[B2GP-PLYP-D3(BJ)//ωB97X-D3(BJ)] P(O)H → PH + O (gas phase) (remark: not checked against measurements): bond dissociation energy (BDE) at 0 K = 5.73 eV